Simulation summary

TiZr2S4Se2, sheet; r2SCAN meta-GGA (remark: doubtful); me* 0.53 mₑ
Zr2CrN in P63/mmc; DFT (PBEsol); net magnetic moment μ 0.49 μB per atom
rhombohedral K2Mn3HfF12 in R-3m; PBE+U; highest spin magnetic moment among all atomic sites 4.670 Bohr magnetons
hexagonal MoReSe4 in P-6m2; rev-vdW-DF2; volume 20.2 A^3/atom
A15 Ti3Au; rVV10 (remark: doubtful: the average over energy may be far from the value at the Fermi level itself, and can even change the other way); mean density of states in a window of roughly ±0.2 eV centred on EF 1.055 states/eV per atom
cubic ordered Ba0.5Sr0.5ZrO3 in Fm-3m; DFT (PBE) (remark: doubtful); harmonic mean of the directional hole effective masses 1.210 mₑ
cubic Li2PtCd in F-43m; PET-OMAD-S (machine-learned potential); bulk modulus K 74 GPa
cubic Cu in Fm-3m; DFT-LDA (remark: doubtful); polycrystalline longitudinal sound velocity 5.424 km/s; polycrystalline shear wave velocity 2.601 km/s; Debye temperature (elastic) 393.2 K [measured: longitudinal speed of sound 5.01 km/s (approximate), transverse speed of sound 2325 m/s (fcc), Debye temperature 344 K (fcc)]
Ti2Co3Al3 in P-4m2; EAM (force field); Hill-averaged shear modulus GH 44.52 GPa; E_VRH 119.9 GPa; C11 167.8 GPa; C12 114.2 GPa; C13 113.5 GPa; C33 153.5 GPa
spinel MgAl2S4, +0.5% isotropic strain within the (001) plane; DFT (PBEsol); crystal density 2.606 g/cc; avg. NN distance rNN 2.416 Å; shortest Al nearest-neighbour distance 2.420 Å; longest Al–X distance (X = first-shell neighbor) 2.431 Å; (001) out-of-plane strain -0.673 %
cubic Pd in Fm-3m; TPSS; bulk modulus K 193 GPa [measured: bulk modulus 180.8 GPa (300 K)]
hexagonal TiSiO4 in P63mc; MS2 (remark: doubtful: it includes the strain energy of another functional's geometry); enthalpy of formation -2.97 eV atom⁻¹
cubic VGe3 in Pm-3n, ε_[111] = +1.5%, uniaxial; DFT-LDA; mean density of states in a window of roughly ±0.2 eV centred on EF 0.569 states/eV per atom; highest spin magnetic moment among all atomic sites 1.698 Bohr magnetons
hexagonal Ni7Si4 in P-6m2, (0001) in-plane biaxial strain of +3%, no out-of-plane cell relaxation; DFT (PBEsol); avg. NN distance rNN 2.327 Å; shortest Ni nearest-neighbour distance 2.273 Å; longest Ni–X distance (X = first-shell neighbor) 2.599 Å
orthorhombic AlB3N4 in Amm2, pressurized to 0.5 GPa; DFT-LDA; me* 0.82 mₑ
trigonal GaAlNP in P3m1; DFT (PBE); enthalpy of formation -0.44 eV atom⁻¹